First-principles data

Crystal, Space group, System, Functional, Result
Cu2SiSe3, Cmc21, "(100) surface, 11.5 Å film", DFT-HSE06, average nearest-neighbor distance 2.302 Å; slab thickness between the outermost nuclei 9.724 Å; minimum interatomic distance 2.226 Å
HfS₂ (hafnium(IV) sulfide), #166, "nanosheet, thickness 1 layer", HSE06+D3, cleavage energy 0.2 J/m^2